Calculated properties

We ran optB88-vdW//rev-vdW-DF2 on the reaction IrCl(CO)3* + B* → Ir(CO)3* + BCl* on Ir(111) precovered with 21.3 B per nm² (1.03 nm² cell) (remark: the same calculation in rev-vdW-DF2 missed its lab check on clean surfaces' barriers; the surface itself rearranges; an adsorbed state may be short-lived; the search may have missed a lower arrangement of the layer) and found that its transition-state energy relative to the separately adsorbed reactants is 0.85 eV. We ran optB88-vdW//rev-vdW-DF2 on the reaction Ru(acac)2(CO)2* + O* → Ru(CH3C(O)CHC(CH2)O)(acac)(CO)2* + OH* on Ru(10-11) (acac: acetylacetonate) (remark: the same calculation in rev-vdW-DF2 missed its lab check) and found that its transition-state energy relative to the separately adsorbed reactants is 1.12 eV. When the reaction Mo(CH2CHCH2)4* + H* → Mo(CH2CHCH2)3* + CH3CHCH2* on Mo(110) precovered with 11.4 H per nm² (1.75 nm² cell) is calculated with RPBE//rev-vdW-DF2 (remark: the barrier may be too high, as the path starts above the reactants' lowest state; an earlier saddle may be higher), the transition-state energy relative to the separately adsorbed reactants is 2.03 eV. We ran r2SCAN+rVV10//rev-vdW-DF2 on the elementary step CH<sub>2</sub>C(O)CHC(CH<sub>2</sub>)O* + O* → CH<sub>2</sub>C(O)CHC(CH)O* + OH* on Rh(100) (remark: the same calculation in rev-vdW-DF2 missed its lab check) and found that its transition-state energy relative to the separately adsorbed reactants is 1.37 eV.